DFT results

amorphous In-Ga-Zn oxide (In:Ga:Zn = 3:1:1), O atom (bonded to 3 In; 3.66 Å from the defect) at an O vacancy holding one H (charge -1; as H on metal; the missing O was bonded to 2 In and 2 Zn; nearest metals Zn at 1.9 Å, In at 2.2 Å, In at 2.3 Å, Zn at 2.3 Å and Zn at 3.0 Å) by HSE06 on r²SCAN geometries (remark: such values missed their lab check; a learned potential made the glass; it may ionize in a larger cell; metals trap two of the electrons, and in HSE06 such forms are almost never as stable as charge +1) → ¹⁷O QCC (C_Q) 5.91 MHz
HfZrO4 [Pc], La on Hf's site next to Y on Zr's site, polar orthorhombic phase, Hf and Zr in alternate (001) planes, charge 0, atom: O with 1 Zr at 2.07 Å, 1 Hf at 2.15 Å, 1 La at 2.27 Å and 1 Y at 2.30 Å, 2.3 Å from the defect by r2SCAN meta-GGA → ground-state partial charge on oxygen from Bader analysis -1.33 e, shift in the QTAIM atomic charge of O from its value in the defect-free crystal 0.01 e
wurtzite Al₀.₆₇Sc₀.₃₃N(0001) film sandwiched between two Mo(110) electrodes under short-circuit boundary conditions, 8 cation planes thick, ordered alloy with zigzag chains of the rarer cation, bcc Mo strained to fit the film, abrupt single-domain model, with Ta in place of the metal of the electrode's first plane at its top interface, polarized toward the top interface by LDA on r²SCAN+rVV10 geometries (remark: not checked against measurements) → out-of-plane electric field E_film (negative if opposed to the polarization P) 1.9 MV/cm
amorphous gallium zinc oxide with an atomic Ga:Zn ratio of 1:1, O atom (bonded to 4 Zn; 2.83 Å from the defect) at an O vacancy (charge +2; the missing O was bonded to 2 Ga and 2 Zn; nearest metals Ga at 1.9 Å, Zn at 2.2 Å, Zn at 2.3 Å, Ga at 3.3 Å and Zn at 3.6 Å) by r2SCAN meta-GGA (remark: not checked against measurements; a learned potential made the glass; includes a lasting rearrangement of the glass; without the cell's charged background, about 0.2 eV higher per unit of positive charge; with the core hole its sign may differ) → initial-state O 1s core-level shift (CLS) from the mean O binding energy in the defect-free film -0.22 eV, initial-state O 1s core-level binding energy shift relative to the same atom in the defect-free structure 0.17 eV
bare θ-TaN(0001), ending in Ta, surface Ta atom (bonded to 3 N, and to 2 Cl of the adsorbate; level with the adsorbate-free surface's top heavy atom; one of 2 alike) beside reacted MoCl5 (split into Cl2Mo (on Ta) and 3 × Cl (on Ta)), coverage 1.12 per nm² by PBEsol ΔSCF on r²SCAN+rVV10 geometries (remark: its lab check passed, but had no case like this; the surface is metastable, as it has a lower form; other products may be lower) → Ta 4f7/2 binding energy shift relative to the substrate peak -0.29 eV
additional O atom in a-Ni₅₀Zr₅₀, in one cell, at the highest saddle of the easiest endless path, with nearby atoms Ni 1.99, Zr 2.08, Zr 2.21, Zr 2.46, Zr 2.50 Å away, without zero-point energy by r2SCAN meta-GGA (remark: not checked against measurements; a site's energy may be too low, if the glass itself settled; a most stable site has a host atom moved to another place, and a lower one may have been missed; for H in metallic glasses such barriers are mostly above the measured ones; a learned potential made the glass) → diffusion activation energy 1.72 eV
monoclinic (P21/c) HfO2 with Ca on 6.25% of the cation sites and W on 6.25% of the cation sites, stress-free, one quasi-random Hf28Ca2W2O64 cell by HSE06 on r²SCAN+rVV10 geometries (remark: not checked against measurements) → HOMO offset relative to the polar orthorhombic Pca2_1 phase, with levels aligned at the anions 0.01 eV, conduction band minimum relative to that of the polar Pca21 phase (aligned at the anions) -0.09 eV
monoclinic ZrO2 [P21/c], Au on Zr's site, charge -2, spin 1/2, about C1 symmetry, nucleus: Zr with 7 O at 2.00 to 2.28 Å, 3.67 Å from the atom with the most spin by HSE06 hybrid DFT → N↑ − N↓ in the atom's Voronoi cell 0.007 electrons, s contribution to the site's PAW-sphere spin magnetisation 0.001 electrons, d-projected spin magnetization within the atom's PAW sphere 0.005 electrons
InAs [F-43m], in uniaxial strain normal to (100), lateral lattice held by r2SCAN meta-GGA → deformation energy ΔE at 1.2% strain in tension 1.0 meV per atom, deformation energy ΔE at 3% strain in tension 6.4 meV per atom, deformation energy ΔE at 6% strain in tension 25.2 meV per atom, deformation energy ΔE at 9% strain in tension 55.2 meV per atom, deformation energy ΔE at 12% strain in tension 95.4 meV per atom, deformation energy ΔE at 15% strain in tension 144.8 meV per atom
α-cristobalite SiO2(101) with 4.9 single silanols per nm², reaction O-Mg(C5H5)* + H2 → O-MgH* + CpH (co-reactant's ligand exchange; following O-H* + MgCp2 → O-Mg(C5H5)* + CpH; the grafted Mg is bonded to one O and one OH of the surface), 1.63 nm² cell by RPBE//r²SCAN+rVV10 (remark: not checked against measurements) → reactant adsorption energy (negative if bound) 0.17 eV, ΔE_rxn (separated reactants → separated products) 0.97 eV, relative energy of the adsorbed product state before desorption (separated reactants = 0) 0.74 eV, energy cost of releasing the product molecule from the surface into the gas phase 0.23 eV
monoclinic hafnium dioxide [P2₁/c], Ca-Ta pair (CaHf–TaHf), charge 0, spin 1/2, about C1 symmetry, nucleus: Hf with 7 O at 2.02 to 2.36 Å, 2.04 Å from the atom with the most spin by HSE06 hybrid DFT (remark: this charge is never the stable one; the isotropic part lacks core polarization) → isotropic hyperfine coupling constant of ¹⁷⁷Hf -26.5 MHz, axial part (A∥ − A_iso)/2 of the ¹⁷⁷Hf hyperfine tensor -1.07 MHz
bare Ta(110), Cl atom (bonded to 3 Ta of the surface; one of 3 alike) of reacted WCl5 (split into ClW (on Ta) and 4 × Cl (on Ta)), coverage 0.81 per nm² by RPBE ΔSCF on r²SCAN+rVV10 geometries (remark: its lab check passed, but had no case like this; other products may be lower) → E_B(Cl 2p3/2) (E_F = 0, calibrated to one experimental line) 199.62 eV